Calculations on La2RhBr2 (lanthanum rhodium bromide) (space group R-3m) with r2SCAN+D3 yield a total magnetic moment per atom of 0.00 μB per atom. With HSE06, we obtain for WReF8 (space group P4/mmm) a total magnetic moment per atom of 0.00 μB per atom. With r2SCAN+U, we obtain for KNa4F5 (potassium sodium fluoride) (space group I4/mmm) a total magnetic moment per atom of 0.00 μB per atom. With r2SCAN+rVV10, we obtain for Cs2Te5 (space group Cmcm) a total magnetic moment per atom of 0.00 μB per atom.